tetragonal Pt8Ge in I4/mmm, No. 139, (1 0 0) facet, slab thickness = 4.1 Å
functional: r2SCAN meta-GGA
DOS within ~0.2 eV of E_F: 1.916 states/eV per atom

tetragonal Zr2MoAu in P4/mmm, No. 123
functional: WC
DOS within ~0.2 eV of E_F: 0.812 states/eV per atom
mean magnitude of the group velocity on the Fermi surface: 3.904 10⁵ m/s

monoclinic Hf2Se3 in C2/c, No. 15, (0 1 0) facet, slab thickness = 22.3 Å
functional: HSE06 hybrid DFT
DOS within ~0.2 eV of E_F: 0.405 states/eV per atom

tetragonal TiMo8 in I4/mmm, No. 139
functional: rev-vdW-DF2
DOS within ~0.2 eV of E_F: 0.542 states/eV per atom

Hf6Si2P in P-62m, (10-10) surface, 18.6 Å film
functional: DFT (PBEsol)
DOS within ~0.2 eV of E_F: 0.567 states/eV per atom

hexagonal Sr6ZnBi2 in P-62m, No. 189, (10-10) facet, slab thickness = 15.3 Å
functional: HSE12
DOS within ~0.2 eV of E_F: 0.393 states/eV per atom

rhombohedral BaPb3 in R-3m, No. 166, (0001) facet, slab thickness = 14.3 Å
functional: r2SCAN meta-GGA
DOS within ~0.2 eV of E_F: 0.478 states/eV per atom

orthorhombic MgSc2In in Pmmm, No. 47, (1 1 0) facet, slab thickness = 7.7 Å
functional: SG4
DOS within ~0.2 eV of E_F: 1.373 states/eV per atom

orthorhombic V2Ru in Cmcm, No. 63
functional: DFT (PBEsol)
DOS within ~0.2 eV of E_F: 0.682 states/eV per atom

tetragonal Ti2PdCu2 in P4/nmm, No. 129, (1 1 0) facet, slab thickness = 6.7 Å
functional: r2SCAN meta-GGA
DOS within ~0.2 eV of E_F: 0.765 states/eV per atom

tetragonal Ti4AuIn3 in P4/mmm, No. 123, (1 1 0) facet, slab thickness = 6.2 Å
functional: HSE06 hybrid DFT
DOS within ~0.2 eV of E_F: 0.733 states/eV per atom

hexagonal SrPdP in P-6m2, No. 187
functional: r2SCAN meta-GGA
DOS within ~0.2 eV of E_F: 0.430 states/eV per atom
mean magnitude of the group velocity on the Fermi surface: 6.210 10⁵ m/s

tetragonal Ir3ZnGa2 in P4/mmm, No. 123, (1 1 0) facet, slab thickness = 8.5 Å
functional: HSE06 hybrid DFT
DOS within ~0.2 eV of E_F: 0.360 states/eV per atom

orthorhombic TiCoNi2Al2 in Cmmm, No. 65, (0 1 0) facet, slab thickness = 18.6 Å
functional: vdW-DF2
DOS within ~0.2 eV of E_F: 0.493 states/eV per atom

monoclinic VNiGe in P2_1/m, No. 11, (0 0 1) facet, slab thickness = 20.1 Å
functional: r²SCAN+rVV10
DOS within ~0.2 eV of E_F: 0.656 states/eV per atom

monoclinic Y3Cu2Zn4 in C2/m, No. 12, (0 0 1) facet, slab thickness = 22.7 Å
functional: HSE06 hybrid DFT
DOS within ~0.2 eV of E_F: 0.627 states/eV per atom

cubic MgPd2Sb in Fm-3m, No. 225, (1 1 0) facet, slab thickness = 4.6 Å
functional: WC
DOS within ~0.2 eV of E_F: 0.440 states/eV per atom

cubic VIrCoAl in F-43m, No. 216, (1 1 0) facet, slab thickness = 8.3 Å
functional: DFT-LDA
DOS within ~0.2 eV of E_F: 0.887 states/eV per atom
spin polarization P close to the Fermi level: 8.86 %
maximum spin magnetic moment on a single atom: 0.394 μ_B

LaBi3, film, in (100) orientation,, ~9 Å slab cut parallel to {110} of the tetragonal parent structure, with Pb occupying the outermost Bi sites
functional: DFT-LDA
remark: doubtful
DOS within ~0.2 eV of E_F: 0.639 states/eV per atom

tetragonal LaAg2Sn2 in I4/mmm, No. 139, (1 0 0) facet, slab thickness = 6.8 Å
functional: r²SCAN+SOC
remark: doubtful
DOS within ~0.2 eV of E_F: 0.484 states/eV per atom

tetragonal YPtAu2 in I4/mmm, No. 139, (1 0 0) facet, slab thickness = 8.1 Å
functional: r2SCAN meta-GGA
DOS within ~0.2 eV of E_F: 0.465 states/eV per atom

La3Zn2Al, film, in (110) orientation,, ~13 Å thick
functional: r2SCAN meta-GGA
DOS within ~0.2 eV of E_F: 0.790 states/eV per atom

cubic Pd2Si in Fm-3m, No. 225, (1 1 0) facet, slab thickness = 12.0 Å
functional: HSE06 hybrid DFT
DOS within ~0.2 eV of E_F: 0.248 states/eV per atom

tetragonal FePt2Zn in P4/mmm, No. 123, (1 1 0) facet, slab thickness = 5.9 Å
functional: r2SCAN meta-GGA
DOS within ~0.2 eV of E_F: 0.614 states/eV per atom
spin polarization P close to the Fermi level: -50.02 %
maximum spin magnetic moment on a single atom: 3.511 μ_B